Calculated properties

## antipolar Pbca Hf0.5Zr0.5O2 (001) slab in vacuum (6 cation layers), indexed on a 10.0 × 5.2 × 5.1 Å cell, Hf and Zr in alternate planes, bare, doped with 1 Ge for Hf per 53 Å² cell, dopants in the second cation layer
one-shot HSE06 on r²SCAN+rVV10 orbitals and geometries results
remark: not checked against measurements
ΔE_sol(Ge) (rutile GeO2 in, monoclinic HfO2 out): 0.203 eV per Ge

## freestanding (001)-oriented monoclinic ZrO2 (P21/c) thin film with a thickness of 6 cation layers, dopants in the middle layers: 1 Ge for Zr in a bare 2×1 cell of 54 Å²
PBEsol on r²SCAN+rVV10 geometries results
remark: not checked against measurements; the doped film is only metastable
ΔE_sol(Ge) (rutile GeO2 in, monoclinic ZrO2 out): 0.550 eV per Ge
magnitude of the doping-induced change in the vacuum-level step: 0.14 eV